Simulation summary

With r2SCAN meta-GGA, we obtain for U2WC3 (P63/mmc) a volume per atom of 13.0 Å^3/atom.
With r2SCAN meta-GGA, we obtain for triclinic CsCrS2 (P-1) a volume per atom of 30.9 Å^3/atom.
With r2SCAN meta-GGA, we obtain for orthorhombic EuSc2ThO6 (Pmc21) a volume per atom of 13.2 Å^3/atom.
Calculations on tetragonal Rb2CoCl5 (P4/mmm) with r2SCAN+U+rVV10 yield a volume per atom of 28.5 Å^3/atom.
Calculations on rutile PtO2 (P42/mnm) with HSE06+D3 yield a volume per atom of 10.5 Å^3/atom.
With r2SCAN meta-GGA, we obtain for monoclinic GeSi2O6 (Cm) a volume per atom of 19.0 Å^3/atom.
Calculations on Sr2CaAlO4F (Fmmm) with HSE06 hybrid DFT yield a volume per atom of 13.4 Å^3/atom.
Calculations on monoclinic Li4CoFe3O8 (Pm) with r2SCAN+U yield a volume per atom of 10.9 Å^3/atom.
With r2SCAN+rVV10, we obtain for orthorhombic NaCu2VSe4 (Ama2) a volume per atom of 23.1 Å^3/atom.
Calculations on Fe3RhPd2 (Pmm2) with r2SCAN meta-GGA yield a volume per atom of 13.6 Å^3/atom.
Calculations on monoclinic Ra4Cu3TeO12 (C2/m) with r2SCAN meta-GGA yield a volume per atom of 15.2 Å^3/atom.
Calculations on orthorhombic BaLaRu2O6 (Cmmm) with r2SCAN meta-GGA yield a volume per atom of 12.7 Å^3/atom.
With r2SCAN meta-GGA, we obtain for trigonal SrNi5 (P-3) a volume per atom of 17.7 Å^3/atom.
Calculations on Tm2TeS2 (Immm) with r2SCAN meta-GGA yield a volume per atom of 24.0 Å^3/atom.
With r2SCAN meta-GGA, we obtain for tetragonal KTcO2F (P4/mmm) a volume per atom of 12.9 Å^3/atom.
With DFT (PBE), we obtain for tetragonal PrNiGe (I41md) a volume per atom of 20.8 Å^3/atom.